| Crystal | Symmetry | Functional | Remark | θD^el [K] |
|---|---|---|---|---|
| Rh2ZnIn | P4/mmm | DFT (PBEsol) | - | 373.0 |
| AuSbO4 | C2/c | DFT-LDA | - | 249.2 |
| CsClF2 | Pnnm | DFT (PBEsol) | - | 111.0 |
| Al6As5Sb | P-4m2 | DFT (PBEsol) | - | 358.7 |
| Zr4TaAl | Amm2 | EAM (force field) | - | 209.4 |
| Au2AgZn | P4/mmm | DFT (PBEsol) | - | 174.3 |
| ZrAuZn2 | P4/mmm | DFT (PBEsol) | - | 260.7 |
| rock-salt YSb | Fm-3m | DFT (PBEsol) | doubtful | 270.6 |
| CaMgTe2 | R-3m | r2SCAN meta-GGA | - | 262.6 |
| LaTi2Zn | P4mm | DFT (PBEsol) | - | 301.1 |
| Rb2NaAgTiSe4 | C222 | PET-MAD-S 1.6+D3(BJ) (machine-learned potential) | - | 170.2 |
| HgCd2Zn3Te6 | P3m1 | HISS+SOC | - | 192.1 |
| Sc2O2S | P-3m1 | DFT (PBEsol) | - | 633.9 |
| NbWMo2Si8 | Pmmm | DFT (PBEsol) | - | 673.7 |
| HfVTi2N4 | Cmmm | DFT (PBEsol) | - | 748.3 |
| HfVCSi | Pmn2_1 | DFT (PBEsol) | - | 420.0 |